Relaxed structures from a DFT study of an O vacancy holding one H in amorphous In-Sn-Zn oxide (In:Sn:Zn = 4:1:1)

They can include metastable forms and reference structures, such as a clean host or a free molecule. Learned potentials proposed many of the starting structures, and made any amorphous part.

A periodic cell (HIn40O89Sn10Zn10, charge +1), relaxed in r2SCAN:
150
Lattice="12.444 0 0 0 12.444 0 0 0 12.444" pbc="T T T"
O 10.302 8.823 0.255
In 3.655 11.438 0.264
In 0.374 1.887 0.425
O 6.017 7.421 0.485
In 7.075 3.138 0.81
O 0.588 6.813 0.786
O 3.521 9.434 0.801
In 11.548 10.662 0.757
O 11.327 0.337 1.047
Zn 10.448 3.898 1.041
In 1.577 4.997 1.111
In 4.822 5.709 1.089
O 9.906 5.73 1.072
O 7.289 10.537 1.054
In 7.949 6.447 1.152
O 8.997 2.637 1.379
In 1.957 8.234 1.425
In 5.546 9.273 1.39
O 12.296 3.602 1.623
Zn 8.916 9.586 1.571
In 3.892 1.912 1.672
O 1.838 1.229 1.844
O 3.5 4.002 1.846
O 0.681 9.902 1.835
O 4.926 11.498 1.945
In 6.813 0.006 1.978
O 5.962 1.921 2.034
O 6.732 4.919 2.047
O 3.462 6.875 2.167
O 7.967 8.106 2.385
O 10.355 10.425 2.579
O 8.68 0.261 2.911
Zn 10.687 0.072 3.033
Zn 8.757 2.234 3.22
O 1.292 5.177 3.246
O 5.536 9.214 3.516
O 2.565 11.137 3.579
O 3.867 1.1 3.728
In 12.273 3.66 3.7
O 1.601 8.188 3.672
Sn 1.887 0.617 3.755
O 10.644 2.379 3.803
O 0.069 12.072 3.782
Sn 0.874 10.065 3.886
In 3.057 4.23 3.958
O 5.69 6.58 4.054
In 3.771 7.538 4.12
Zn 10.294 9.155 4.061
In 4.588 11.107 4.064
O 6.4 12.316 4.223
O 8.236 6.19 4.31
Sn 7.127 8.037 4.257
O 5.001 3.719 4.42
Sn 6.679 4.834 4.399
O 1.567 2.609 4.486
Zn 0.581 6.583 4.484
O 7.603 2.981 4.572
O 11.131 7.488 4.649
O 8.456 9.523 4.744
In 5.59 1.774 4.838
In 8.296 11.61 4.797
O 10.09 0.098 5.191
O 11.787 4.966 5.227
O 3.104 5.857 5.238
O 11.693 9.974 5.318
In 9.908 5.923 5.443
O 3.702 9.051 5.51
O 1.58 0.192 5.811
In 10.073 2.166 5.808
H 1.485 10.109 5.752
In 11.929 12.016 6.017
O 4.728 11.541 6.186
O 6.509 8.174 6.257
O 1.091 7.098 6.442
O 6.855 5.032 6.498
O 11.986 1.845 6.554
O 3.481 1.913 6.619
Sn 1.5 2.189 6.589
O 9.663 4.112 6.58
In 11.57 8.21 6.674
Zn 5.103 9.527 6.662
O 6.161 1.819 6.895
O 9.491 7.809 6.926
O 8.03 11.404 6.946
In 2.198 8.835 6.981
O 1.316 4.088 7.134
Zn 11.744 4.398 7.222
Sn 2.538 5.71 7.179
In 3.06 12.213 7.282
In 7.764 3.37 7.406
O 8.931 1.595 7.499
O 4.277 4.797 7.565
In 5.727 6.442 7.636
In 7.947 9.252 7.555
In 6.184 12.271 7.703
O 3.612 7.37 7.907
O 11.316 6.195 7.959
O 11.269 12.015 8.011
In 4.568 2.841 8.138
O 0.281 8.895 8.298
O 5.955 10.166 8.271
O 2.696 10.37 8.344
O 1.565 1.007 8.371
Sn 9.287 12.259 8.478
In 9.366 6.656 8.741
O 7.434 7.521 8.752
O 4.395 0.232 8.935
O 9.395 10.233 8.915
O 11.845 3.266 9.033
O 8.668 4.703 9.145
In 12.015 1.123 9.223
O 6.424 3.068 9.233
O 1.821 5.726 9.207
In 0.085 7.024 9.507
O 7.45 12.355 9.575
In 4.409 10.448 9.73
O 3.168 2.992 9.784
O 5.544 5.944 9.775
O 9.984 1.056 10.008
In 1.139 10.028 9.96
In 1.059 3.977 10.125
In 3.322 6.972 10.247
O 10.516 7.713 10.235
In 2.755 0.951 10.332
In 10.213 3.776 10.32
Zn 7.352 1.674 10.37
O 4.649 8.514 10.424
Sn 6.935 4.659 10.47
In 6.544 7.745 10.749
O 1.53 8.097 10.652
O 11.75 5.372 10.842
Sn 9.967 9.604 10.758
O 2.622 11.258 10.849
O 0.744 1.145 10.948
O 7.894 9.333 11.012
O 11.861 10.402 11.063
O 8.173 3.23 11.293
Zn 3.714 3.859 11.432
O 7.878 6.165 11.448
O 5.421 11.023 11.476
Sn 7.381 11.234 11.507
O 9.425 11.331 11.802
O 10.952 2.727 11.932
O 1.714 3.52 12.042
O 5.607 4.077 12.017
O 3.317 5.733 11.971
O 3.781 1.051 12.214
O 7.491 0.728 12.266
In 9.7 1.028 12.251
In 11.154 6.87 12.335

A periodic cell (HIn40O89Sn10Zn10, charge +1), relaxed in HSE06:
150
Lattice="12.444 0 0 0 12.444 0 0 0 12.444" pbc="T T T"
O 10.318 8.816 0.241
In 3.697 11.411 0.233
In 0.366 1.885 0.427
O 6.012 7.436 0.492
In 7.066 3.167 0.818
O 0.612 6.816 0.782
O 3.532 9.433 0.823
In 11.569 10.64 0.751
O 11.323 0.316 1.029
O 9.899 5.733 1.042
O 7.28 10.529 1.039
Zn 10.43 3.889 1.053
In 1.556 4.983 1.115
In 4.814 5.722 1.075
In 7.942 6.449 1.15
O 8.971 2.639 1.377
In 5.551 9.264 1.423
In 1.97 8.232 1.462
O 12.282 3.592 1.631
Zn 8.912 9.576 1.56
In 3.876 1.907 1.666
O 3.489 4.001 1.833
O 1.817 1.274 1.876
O 0.688 9.895 1.853
O 4.941 11.5 1.935
In 6.822 0.009 1.957
O 5.947 1.906 1.973
O 6.716 4.944 2.037
O 3.486 6.886 2.185
O 7.972 8.09 2.395
O 10.367 10.406 2.555
O 8.669 0.25 2.914
Zn 10.678 0.009 3.015
Zn 8.762 2.227 3.221
O 1.29 5.165 3.238
O 5.56 9.241 3.535
O 2.577 11.158 3.599
O 3.866 1.119 3.727
In 12.281 3.65 3.707
O 1.603 8.194 3.682
Sn 1.889 0.629 3.767
O 10.618 2.437 3.833
O 0.084 12.073 3.785
In 3.051 4.219 3.943
Sn 0.9 10.075 3.896
In 4.604 11.142 4.045
O 5.7 6.596 4.089
In 3.769 7.507 4.145
Zn 10.298 9.169 4.076
O 6.402 12.346 4.222
Sn 7.135 8.049 4.269
O 4.995 3.732 4.407
Sn 6.669 4.848 4.422
O 8.226 6.195 4.351
O 1.57 2.612 4.503
O 7.572 2.999 4.544
Zn 0.586 6.576 4.498
O 11.125 7.49 4.679
O 8.454 9.547 4.712
In 5.601 1.798 4.83
In 8.285 11.624 4.807
O 10.089 0.104 5.175
O 11.786 4.965 5.217
O 3.08 5.829 5.237
O 11.719 9.979 5.309
In 9.918 5.914 5.436
O 3.698 9.002 5.526
O 1.572 0.199 5.817
In 10.081 2.169 5.821
H 1.497 10.112 5.758
In 11.923 12.025 6.006
O 4.716 11.533 6.172
O 6.535 8.189 6.263
O 11.991 1.865 6.541
O 6.833 5.018 6.513
O 1.099 7.089 6.461
Sn 1.497 2.184 6.606
O 9.651 4.118 6.576
Zn 5.119 9.534 6.628
O 3.463 1.906 6.651
In 11.571 8.22 6.677
O 6.147 1.816 6.89
O 8.027 11.411 6.948
O 9.503 7.848 6.956
In 2.202 8.819 6.985
O 1.318 4.081 7.144
Zn 11.751 4.403 7.22
Sn 2.539 5.699 7.182
In 3.054 12.207 7.278
In 7.765 3.373 7.415
O 8.923 1.602 7.489
O 4.269 4.791 7.572
In 7.943 9.26 7.587
In 5.727 6.434 7.652
In 6.174 12.272 7.696
O 3.613 7.344 7.912
O 11.309 6.195 7.959
O 11.249 12.052 7.987
In 4.568 2.844 8.14
O 0.28 8.893 8.291
O 5.954 10.177 8.256
O 2.695 10.36 8.332
O 1.547 0.997 8.377
Sn 9.279 12.268 8.475
In 9.368 6.669 8.739
O 7.435 7.52 8.756
O 4.382 0.212 8.923
O 9.391 10.254 8.928
O 11.849 3.259 9.061
In 12.009 1.118 9.242
O 6.435 3.079 9.22
O 8.691 4.719 9.17
O 1.816 5.718 9.206
In 0.08 7.02 9.492
O 7.451 12.362 9.561
In 4.413 10.438 9.706
O 3.175 2.969 9.793
O 5.567 5.936 9.768
O 9.987 1.032 10.006
In 1.149 10.012 9.956
In 1.063 3.982 10.12
In 3.315 6.978 10.241
O 10.518 7.72 10.224
In 2.744 0.934 10.332
In 10.229 3.805 10.34
Zn 7.354 1.674 10.375
O 4.655 8.506 10.4
Sn 6.944 4.658 10.472
O 1.528 8.085 10.617
O 11.747 5.388 10.845
In 6.542 7.742 10.752
Sn 9.975 9.601 10.754
O 2.632 11.237 10.835
O 0.743 1.134 10.96
O 7.899 9.325 11.001
O 11.874 10.38 11.063
O 8.162 3.234 11.295
Zn 3.714 3.872 11.424
O 5.435 11.033 11.434
O 7.848 6.166 11.462
Sn 7.391 11.22 11.494
O 9.428 11.311 11.792
O 10.935 2.717 11.934
O 1.692 3.537 12.034
O 5.612 4.082 12.008
O 3.332 5.744 11.956
O 3.733 1.019 12.229
In 9.704 1.011 12.237
O 7.517 0.698 12.253
In 11.17 6.872 12.343

A periodic cell (HIn40O89Sn10Zn10, charge -1), relaxed in r2SCAN:
150
Lattice="12.444 0 0 0 12.444 0 0 0 12.444" pbc="T T T"
In 3.74 11.456 0.223
O 6.019 7.249 0.335
O 10.253 8.843 0.254
In 0.404 1.864 0.41
In 7.072 3.012 0.743
In 11.529 10.709 0.672
O 0.571 6.768 0.824
O 3.732 9.47 0.832
O 11.316 0.366 1.033
In 1.565 4.939 1.048
In 4.822 5.563 1.025
In 2.092 8.183 1.007
Zn 10.479 3.894 1.074
In 7.929 6.371 1.111
O 7.209 10.563 1.057
O 9.9 5.727 1.165
O 9 2.675 1.399
In 5.686 9.038 1.373
O 0.894 9.969 1.354
O 12.315 3.568 1.638
Zn 8.897 9.613 1.638
In 3.944 1.721 1.776
O 3.501 3.881 1.788
O 1.844 1.216 1.881
O 4.767 11.925 1.944
In 6.833 0.007 2.018
O 6.726 4.862 2.03
O 3.562 6.877 2.003
O 6.019 1.962 2.179
O 7.735 8.142 2.217
O 10.387 10.453 2.536
Zn 10.703 0.208 3.019
O 8.705 0.308 2.952
Zn 8.747 2.303 3.247
O 1.324 5.177 3.19
O 1.711 8.131 3.387
Sn 0.788 9.958 3.424
O 5.493 9.292 3.471
O 2.463 11.144 3.625
In 12.282 3.695 3.723
Sn 1.805 0.632 3.814
O 10.637 2.416 3.807
O 12.425 12.205 3.797
O 3.806 1.103 3.886
In 3.059 4.223 3.911
O 5.665 6.64 3.996
In 3.713 7.579 3.998
In 4.511 11.165 4.023
O 8.231 6.249 4.191
Sn 7.102 8.081 4.204
Zn 10.485 9.309 4.18
O 6.409 12.274 4.222
Sn 6.659 4.887 4.32
O 4.996 3.75 4.407
Zn 0.603 6.672 4.37
O 1.565 2.667 4.528
O 7.582 3.034 4.589
O 11.21 7.546 4.647
O 8.459 9.532 4.554
In 5.644 1.797 4.76
In 8.361 11.609 4.79
O 11.829 5.055 5.203
O 3.12 5.88 5.18
O 10.142 0.115 5.262
In 9.912 5.976 5.357
O 3.621 9.081 5.453
In 10.125 2.135 5.839
O 1.452 0.29 5.882
O 10.918 9.938 6.004
In 11.963 11.694 5.987
O 6.521 8.238 6.197
H 1.06 10.254 6.222
O 4.659 11.544 6.17
O 6.838 5.114 6.415
O 1.123 7.163 6.381
O 9.62 4.145 6.461
Sn 1.48 2.267 6.636
Zn 5.053 9.527 6.606
O 3.442 1.935 6.661
O 11.968 2.387 6.667
O 6.145 1.82 6.834
In 11.576 8.13 6.792
O 9.449 7.622 6.872
O 8.014 11.395 6.903
In 2.144 8.939 6.956
Sn 2.582 5.817 7.131
Zn 11.764 4.392 7.179
In 7.758 3.421 7.259
O 1.428 4.159 7.329
In 3.004 12.246 7.276
O 8.888 1.618 7.506
In 8.01 9.234 7.466
O 4.293 4.851 7.573
In 5.74 6.489 7.606
In 6.156 12.267 7.658
O 3.679 7.449 7.854
O 11.393 6.167 8.039
O 11.286 12.228 7.95
In 4.601 2.875 8.102
O 5.954 10.159 8.208
O 1.529 1.089 8.422
O 2.694 10.399 8.39
Sn 9.312 12.234 8.385
O 0.368 8.765 8.482
In 9.383 6.619 8.729
O 7.447 7.547 8.708
O 4.378 0.228 8.899
O 9.414 10.228 8.863
O 6.505 3.111 9.119
O 8.722 4.684 9.122
O 11.911 3.307 9.196
O 1.884 5.87 9.227
In 11.985 1.179 9.328
O 7.468 12.358 9.529
In 0.103 7.014 9.674
In 4.443 10.441 9.681
O 3.243 2.97 9.776
O 5.588 5.956 9.765
In 1.303 3.975 9.917
O 9.887 1.055 10.002
Zn 7.747 1.749 10.053
In 1.189 9.985 10.065
O 10.468 7.738 10.209
In 2.739 0.917 10.305
In 3.423 6.925 10.29
In 10.299 3.933 10.403
Sn 6.968 4.634 10.434
O 4.689 8.524 10.44
In 6.603 7.733 10.693
Sn 9.926 9.608 10.732
O 2.68 11.244 10.878
O 0.731 0.915 11.017
O 11.715 5.476 10.968
O 1.65 8.111 10.952
O 7.86 9.385 11.005
O 11.817 10.399 10.993
O 8.223 3.215 11.257
O 7.975 6.128 11.387
O 5.432 11.157 11.381
Sn 7.377 11.315 11.497
Zn 3.71 3.524 11.625
O 9.417 11.346 11.803
O 10.958 2.724 11.943
O 1.636 3.469 11.939
O 3.303 5.58 11.927
O 5.651 4.006 11.975
O 3.78 1.228 12.159
In 9.689 1.063 12.273
O 7.517 0.753 12.379
In 11.121 6.918 12.443

A periodic cell (HIn40O89Sn10Zn10, charge -1), relaxed in HSE06:
150
Lattice="12.444 0 0 0 12.444 0 0 0 12.444" pbc="T T T"
O 7.55 0.684 0.02
In 11.162 6.913 0.022
O 10.285 8.819 0.225
In 3.777 11.408 0.205
In 0.395 1.866 0.406
O 6.014 7.247 0.364
In 11.59 10.653 0.623
In 7.064 2.899 0.669
O 0.625 6.757 0.815
O 3.754 9.429 0.826
O 11.317 0.32 0.941
In 4.843 5.546 1.036
O 7.196 10.543 1.032
Zn 10.45 3.868 1.12
In 1.555 4.91 1.069
In 7.934 6.338 1.141
In 2.127 8.156 1.137
O 9.918 5.727 1.154
O 8.962 2.666 1.407
In 5.704 9.024 1.396
O 0.913 9.917 1.373
Zn 8.895 9.608 1.593
O 12.301 3.539 1.662
In 3.921 1.689 1.771
O 3.486 3.861 1.777
O 1.813 1.235 1.895
O 4.761 11.894 1.949
O 3.591 6.833 2.05
In 6.837 12.416 2.031
O 6 1.926 2.142
O 6.717 4.858 2.054
O 7.765 8.121 2.215
O 10.41 10.452 2.455
Zn 10.668 0.054 2.852
O 8.716 0.295 3.001
O 1.308 5.158 3.2
Zn 8.728 2.299 3.269
O 1.743 8.116 3.405
O 5.53 9.327 3.47
Sn 0.792 9.915 3.469
O 2.42 11.186 3.631
Sn 1.755 0.657 3.819
In 12.269 3.691 3.751
O 12.278 0.095 3.897
O 3.769 1.121 3.874
O 10.51 2.658 3.921
In 3.044 4.206 3.9
O 5.692 6.685 4.005
In 3.733 7.538 4.034
In 4.482 11.171 4.014
O 8.236 6.265 4.215
Sn 7.134 8.117 4.201
Zn 10.493 9.345 4.167
O 6.39 12.296 4.216
Sn 6.639 4.917 4.287
O 4.986 3.761 4.369
Zn 0.608 6.658 4.417
O 8.476 9.597 4.449
O 1.555 2.68 4.556
O 7.531 3.054 4.625
In 5.602 1.803 4.742
O 11.218 7.575 4.682
In 8.325 11.639 4.832
O 11.816 5.076 5.219
O 3.12 5.846 5.182
In 9.915 5.998 5.375
O 3.638 9.072 5.426
O 9.984 0.219 5.497
O 1.448 0.282 5.895
In 10.109 2.23 5.918
In 11.896 11.804 5.931
O 10.925 10.018 5.974
O 6.578 8.309 6.175
H 1.073 10.2 6.167
O 4.65 11.54 6.163
O 6.767 5.16 6.375
O 1.148 7.148 6.407
O 9.541 4.201 6.507
Zn 5.075 9.535 6.571
O 3.431 1.929 6.681
Sn 1.478 2.255 6.651
O 11.971 2.426 6.698
O 6.114 1.788 6.809
In 11.567 8.213 6.78
O 9.466 7.663 6.888
In 2.152 8.938 6.917
O 7.979 11.383 6.931
In 7.645 3.421 7.1
Sn 2.601 5.811 7.134
Zn 11.836 4.443 7.179
O 1.458 4.149 7.329
In 3.001 12.234 7.274
In 7.972 9.229 7.536
O 4.28 4.83 7.602
O 8.832 1.693 7.683
In 5.723 6.462 7.661
In 6.142 12.257 7.694
O 3.714 7.432 7.811
O 11.308 12.241 7.944
O 11.403 6.177 8.031
In 4.587 2.864 8.115
O 5.933 10.156 8.214
Sn 9.341 12.2 8.336
O 1.538 1.087 8.431
O 0.344 8.777 8.45
O 2.7 10.377 8.374
In 9.4 6.623 8.709
O 7.436 7.516 8.713
O 9.423 10.216 8.848
O 4.363 0.217 8.894
O 6.527 3.198 9.01
O 11.958 3.3 9.245
O 8.802 4.729 9.232
O 1.905 5.854 9.227
In 12.006 1.173 9.338
O 7.506 12.367 9.521
In 0.109 7.02 9.636
Zn 7.969 1.842 9.704
In 4.43 10.397 9.675
O 3.262 2.94 9.804
O 5.62 5.925 9.792
In 1.347 3.963 9.917
O 9.954 0.973 10
In 1.189 9.967 10.029
O 10.462 7.744 10.176
In 2.75 0.886 10.321
In 3.397 6.927 10.327
In 10.367 3.986 10.433
Sn 7.007 4.604 10.436
O 4.7 8.483 10.415
In 6.608 7.696 10.723
Sn 9.92 9.591 10.717
O 1.627 8.093 10.863
O 2.681 11.206 10.87
O 0.753 0.931 11.023
O 11.744 5.523 10.978
O 7.851 9.374 10.973
O 11.823 10.371 10.964
O 8.199 3.116 11.198
O 5.442 11.143 11.343
O 7.938 6.091 11.452
Sn 7.382 11.322 11.462
Zn 3.72 3.564 11.628
O 9.405 11.307 11.771
O 1.634 3.484 11.944
O 3.333 5.583 11.943
O 10.933 2.727 11.953
O 5.672 3.982 11.977
In 9.678 1.043 12.202
O 3.76 1.142 12.183

A periodic cell (In40O90Sn10Zn10), relaxed in r2SCAN:
150
Lattice="12.444 0 0 0 12.444 0 0 0 12.444" pbc="T T T"
In 3.756 11.447 0.224
O 5.997 7.29 0.35
O 10.278 8.842 0.296
In 0.402 1.871 0.451
In 7.083 3.094 0.793
O 0.591 6.785 0.819
In 11.541 10.674 0.759
O 3.672 9.475 0.866
O 11.327 0.335 1.095
Zn 10.474 3.901 1.081
In 1.578 4.955 1.096
In 4.822 5.61 1.07
O 9.904 5.735 1.118
In 7.938 6.414 1.092
O 7.23 10.573 1.086
In 2.059 8.193 1.167
O 9.008 2.658 1.405
In 5.667 9.085 1.372
O 12.317 3.602 1.647
O 0.825 9.931 1.609
Zn 8.903 9.611 1.669
In 3.93 1.751 1.77
O 3.508 3.913 1.823
O 1.813 1.234 1.944
In 6.852 0.041 2.011
O 6.742 4.906 2.034
O 4.822 11.881 1.959
O 6.009 1.974 2.141
O 3.532 6.885 2.08
O 7.734 8.145 2.239
O 10.414 10.382 2.636
O 8.727 0.277 2.936
Zn 10.741 0.116 3.07
Zn 8.794 2.265 3.249
O 1.334 5.191 3.235
O 1.656 8.155 3.481
O 5.445 9.252 3.476
Sn 1.018 10.034 3.64
O 2.609 11.208 3.646
In 12.282 3.721 3.731
O 10.685 2.401 3.802
O 0.074 11.913 3.761
Sn 1.828 0.647 3.863
O 3.817 1.176 3.876
In 3.069 4.208 3.949
O 5.657 6.603 4.02
In 4.629 11.183 4.037
In 3.724 7.562 4.064
O 8.237 6.263 4.225
Sn 7.057 8.061 4.209
O 6.451 12.334 4.244
Zn 10.276 9.28 4.262
O 5.018 3.763 4.43
Sn 6.693 4.876 4.364
Zn 0.598 6.649 4.472
O 8.313 9.58 4.543
O 1.536 2.655 4.553
O 7.607 3.019 4.562
O 11.212 7.625 4.661
In 5.654 1.821 4.793
In 8.384 11.649 4.835
O 10.213 0.148 5.171
O 11.799 5.089 5.198
O 3.123 5.869 5.212
In 9.907 5.999 5.409
O 3.611 9.081 5.486
O 0.707 9.889 5.648
In 10.129 2.158 5.832
O 1.391 0.274 5.888
O 10.508 10.009 6.105
In 11.875 11.601 6.059
O 6.512 8.229 6.217
O 4.677 11.563 6.169
O 9.616 4.144 6.476
O 6.863 5.091 6.454
O 1.113 7.098 6.454
Zn 5.054 9.53 6.633
O 3.418 1.932 6.673
Sn 1.448 2.255 6.674
O 11.945 2.402 6.701
In 11.555 8.278 6.727
O 6.138 1.838 6.872
O 9.452 7.596 6.874
O 8.014 11.425 6.934
In 2.134 8.876 6.958
Zn 11.762 4.405 7.2
Sn 2.59 5.78 7.169
In 7.779 3.41 7.345
O 1.408 4.153 7.313
In 3.01 12.266 7.263
In 8.085 9.253 7.417
O 8.901 1.597 7.474
O 4.313 4.834 7.582
In 5.756 6.493 7.614
In 6.156 12.276 7.68
O 3.681 7.427 7.883
O 11.365 6.162 8.048
O 11.271 12.209 7.994
In 4.585 2.866 8.131
O 5.936 10.179 8.223
O 2.633 10.415 8.302
O 1.519 1.062 8.441
O 0.317 8.845 8.409
Sn 9.292 12.261 8.451
O 7.473 7.59 8.712
In 9.384 6.628 8.755
O 4.364 0.233 8.914
O 9.395 10.252 8.931
O 8.707 4.683 9.139
O 6.479 3.088 9.192
O 11.898 3.284 9.218
O 1.882 5.842 9.246
In 11.986 1.167 9.36
In 0.101 7.036 9.597
O 7.452 12.365 9.564
In 4.414 10.456 9.669
O 3.207 2.985 9.8
O 5.594 5.975 9.763
O 9.898 1.063 10.04
In 1.216 4.016 10.025
In 1.155 10.02 10.022
O 10.498 7.74 10.249
In 2.731 0.932 10.331
Zn 7.582 1.715 10.258
In 3.385 6.969 10.291
In 10.277 3.896 10.415
O 4.668 8.546 10.441
Sn 6.96 4.657 10.451
In 6.586 7.763 10.68
O 1.586 8.126 10.837
Sn 9.945 9.614 10.778
O 2.678 11.225 10.848
O 11.756 5.444 10.939
O 0.733 0.934 11.055
O 7.883 9.363 11.069
O 11.839 10.399 11.069
O 8.213 3.259 11.306
O 7.959 6.168 11.384
O 5.44 11.096 11.4
Sn 7.384 11.287 11.516
Zn 3.714 3.685 11.561
O 9.423 11.341 11.857
O 10.968 2.711 11.971
O 1.677 3.479 12
O 5.637 4.045 11.996
O 3.304 5.653 11.963
O 3.743 1.122 12.208
O 7.511 0.764 12.317
In 9.707 1.043 12.305
In 11.149 6.909 12.402

A periodic cell (HIn40O89Sn10Zn10, charge +1), relaxed in r2SCAN:
150
Lattice="12.444 0 0 0 12.444 0 0 0 12.444" pbc="T T T"
O 10.295 8.828 0.248
In 3.699 11.394 0.262
In 0.379 1.866 0.448
O 6.034 7.377 0.446
In 11.566 10.667 0.655
In 7.08 3.124 0.819
O 0.567 6.739 0.778
O 3.68 9.387 0.781
O 11.321 0.315 1.01
O 7.327 10.544 1.049
Zn 10.459 3.879 1.112
In 1.547 4.93 1.133
In 4.845 5.647 1.065
O 9.888 5.721 1.146
In 2.093 8.111 1.095
In 7.937 6.448 1.161
O 8.997 2.612 1.38
O 0.889 9.921 1.399
In 5.657 9.215 1.45
Zn 8.954 9.594 1.606
In 3.899 1.865 1.69
O 12.303 3.559 1.683
O 3.488 3.956 1.829
O 1.853 1.243 1.852
O 4.961 11.529 1.927
In 6.841 0.017 1.963
O 5.969 1.926 2.06
O 6.747 4.909 2.067
O 3.542 6.82 2.111
O 7.828 8.171 2.342
O 10.448 10.402 2.574
O 8.707 0.251 2.892
Zn 10.674 0.063 2.968
Zn 8.727 2.232 3.228
O 1.293 5.183 3.258
O 1.728 8.1 3.398
Sn 0.905 9.957 3.447
O 2.527 11.177 3.479
O 5.474 9.249 3.589
Sn 1.841 0.643 3.769
O 3.865 1.064 3.766
O 10.519 2.647 3.849
In 12.29 3.681 3.776
O 12.398 12.39 3.824
In 3.074 4.274 3.939
In 4.549 11.224 4.011
O 5.685 6.621 4.08
In 3.747 7.601 4.065
Zn 10.373 9.225 4.129
O 6.418 12.354 4.213
O 8.242 6.242 4.276
Sn 7.118 8.072 4.278
O 5.004 3.746 4.409
Sn 6.678 4.868 4.386
Zn 0.624 6.673 4.429
O 1.615 2.649 4.519
O 7.589 3.006 4.592
O 11.199 7.603 4.737
O 8.492 9.543 4.709
In 5.6 1.807 4.835
In 8.289 11.635 4.812
O 10.019 0.202 5.213
O 3.129 5.9 5.233
O 11.814 5.066 5.258
H 12.21 9.881 5.296
In 9.914 5.968 5.41
O 3.492 9.115 5.538
O 1.583 0.158 5.833
In 10.011 2.257 5.818
O 11.499 10.067 5.963
In 11.898 12.202 5.992
O 4.717 11.564 6.151
O 6.479 8.239 6.255
O 1.109 7.124 6.419
O 11.987 1.97 6.453
O 6.858 5.074 6.485
O 3.478 1.92 6.636
Sn 1.506 2.208 6.608
O 9.659 4.202 6.62
Zn 5.05 9.578 6.559
O 6.152 1.837 6.899
O 9.458 7.727 6.946
In 11.564 8.072 6.863
O 8.023 11.419 6.948
In 2.227 8.754 7.134
O 1.315 4.102 7.186
Zn 11.736 4.419 7.225
Sn 2.553 5.694 7.16
In 3.063 12.237 7.287
In 7.743 3.414 7.42
O 8.91 1.655 7.526
O 4.285 4.786 7.571
In 5.732 6.451 7.643
In 7.93 9.259 7.575
In 6.18 12.283 7.685
O 3.646 7.333 7.93
O 11.241 12.153 8.009
O 11.362 6.195 8.065
In 4.567 2.83 8.161
O 5.923 10.178 8.215
O 2.667 10.396 8.329
O 1.542 1.042 8.387
O 0.395 8.788 8.423
Sn 9.278 12.297 8.467
In 9.351 6.618 8.772
O 7.416 7.516 8.753
O 4.393 0.246 8.93
O 9.407 10.245 8.881
O 11.856 3.251 9.059
O 6.419 3.074 9.248
O 8.66 4.68 9.165
O 1.839 5.752 9.221
In 12.013 1.114 9.319
O 7.452 12.358 9.562
In 0.115 6.993 9.671
In 4.436 10.451 9.707
O 3.164 2.981 9.801
O 5.544 5.936 9.792
O 9.937 1.117 10.036
In 1.183 9.995 10.046
In 1.088 3.977 10.099
O 10.503 7.703 10.246
In 10.213 3.74 10.339
In 3.384 6.924 10.251
In 2.758 0.935 10.351
Zn 7.381 1.677 10.356
O 4.661 8.512 10.383
Sn 6.937 4.654 10.489
Sn 9.948 9.595 10.726
In 6.55 7.741 10.755
O 1.605 8.085 10.841
O 2.672 11.231 10.846
O 11.735 5.355 10.893
O 0.754 1.022 11.011
O 7.889 9.34 10.98
O 11.832 10.406 10.976
O 8.169 3.229 11.314
O 7.914 6.159 11.44
O 5.444 11.052 11.435
Zn 3.696 3.805 11.479
Sn 7.393 11.241 11.5
O 9.436 11.332 11.773
O 10.97 2.732 11.968
O 1.689 3.485 12.027
O 5.607 4.062 12.031
O 3.307 5.701 11.964
O 3.795 1.029 12.217
O 7.492 0.729 12.27
In 9.691 1.042 12.26
In 11.114 6.851 12.386
